Simulation summary

Calculations on ordered PbGe₀.₂₅Sn₀.₇₅ [P4̄3m] with BLYP yield a ΔEf of 0.1 eV atom⁻¹.